First-principles data

| Formula | Case | Theory | Remark | σ_ion (total, electron impact, 50 eV) [Å²] | σ_ion (total, electron impact, 70 eV) [Å²] | σ_ion (total, electron impact, 100 eV) [Å²] | σ_ion (total, electron impact, 200 eV) [Å²] | σ_ion (total, electron impact, 500 eV) [Å²] | σ_ion (total, electron impact, 1000 eV) [Å²] |
|---|---|---|---|---|---|---|---|---|---|
| gaseous ZrMeCl | name: chloro(methyl)zirconium | binary-encounter-Bethe (BEB) theory on G0W0 levels//ωB97X-D3(BJ) | not checked against measurements; a ground state's spin is unsure | 12.9 | 13.1 | 12.3 | 9.36 | 5.32 | 3.18 |
| gaseous Rh(N2) | name: (dinitrogen)rhodium | binary-encounter-Bethe (BEB) theory on G0W0 levels//ωB97X-D3(BJ) | not checked against measurements | 10.8 | 11.3 | 11.1 | 9.05 | 5.48 | 3.36 |
| gaseous TiCl(OH) | name: chloro(hydroxo)titanium | binary-encounter-Bethe (BEB) theory on G0W0 levels//ωB97X-D3(BJ) | not checked against measurements | 9.31 | 9.80 | 9.58 | 7.72 | 4.61 | 2.82 |
| gaseous GeEt | name: ethylgermanium | binary-encounter-Bethe (BEB) theory on G0W0 levels//ωB97X-D3(BJ) | not checked against measurements | 10.6 | 10.6 | 9.86 | 7.36 | 4.12 | 2.45 |
| gaseous Sn(vinyl)3 | name: trivinyltin | binary-encounter-Bethe (BEB) theory on G0W0 levels//ωB97X-D3(BJ) | not checked against measurements | 20.1 | 20.6 | 19.5 | 14.9 | 8.51 | 5.10 |
| gaseous VH(vinyl)3 | name: hydridotrivinylvanadium | binary-encounter-Bethe (BEB) theory on Hartree-Fock orbitals with an ωB97M-V threshold | not checked against measurements | 17.7 | 18.7 | 18.2 | 14.5 | 8.58 | 5.21 |
| gaseous Bi(OH)2 | name: dihydroxobismuth | binary-encounter-Bethe (BEB) theory on G0W0 levels//ωB97X-D3(BJ) | not checked against measurements | 8.42 | 8.86 | 8.63 | 6.91 | 4.10 | 2.49 |
| gaseous ScEt3 | name: triethylscandium | binary-encounter-Bethe (BEB) theory on Hartree-Fock orbitals with an ωB97M-V threshold | not checked against measurements | 20.6 | 21.5 | 20.8 | 16.2 | 9.43 | 5.69 |